Simulation summary

When rhombohedral Mg3MoO6 (R3, #146) is calculated with r²SCAN+rVV10, the Raman shift of the strongest line above 50 cm⁻¹ is 795 cm-1, the Raman scattering efficiency of the strongest peak above 50 cm⁻¹ is 328.0 10⁻⁹ per cm and steradian, the total Raman scattering efficiency above 50 cm⁻¹ (excluding LO modes) is 1084.6 10⁻⁹ per cm and steradian, the area of the dominant Raman line normalised to that of the whole spectrum is 30 % and the frequency of the highest optical mode at q = 0 neglecting LO–TO splitting is 795 cm-1.

We ran r²SCAN on rhombohedral AlB2InO6 (R-3, #148) and found that its Raman shift of the strongest line above 50 cm⁻¹ is 502 cm-1, its Raman scattering efficiency of the strongest peak above 50 cm⁻¹ is 37.4 10⁻⁹ per cm and steradian, its total Raman scattering efficiency above 50 cm⁻¹ (excluding LO modes) is 70.7 10⁻⁹ per cm and steradian, its area of the dominant Raman line normalised to that of the whole spectrum is 53 % and its frequency of the highest optical mode at q = 0 neglecting LO–TO splitting is 1258 cm-1.